Simulation summary

beta-Si3N4 (P63/m), Sb on N's site, charge -3, spin 1/2, on the N site with 3 Si at a mean 1.74 Å, about C1 symmetry, nucleus: N with 3 Si at 1.71 to 1.82 Å, 4.61 Å from the atom with the most spin / r2SCAN on HSE06 geometries (remark: this charge is never the stable one) / ¹⁴N quadrupole coupling constant e²qQ/h -2.29 MHz / ∫(ρ↑ − ρ↓) dV over the atom's Voronoi cell 0.029 electrons